formula; symmetry; case; theory; result
ScAu3O6; P-1; Zn substituting for Au (site 1 of 3), 1 in 9; r²SCAN; substitutional energy -1.53 eV
monoclinic CdHg4S2Se3; Cm; -; r²SCAN; mixing energy relative to Cd5S2Se3 and Hg5S2Se3 in the Cm structure -3.237 meV per atom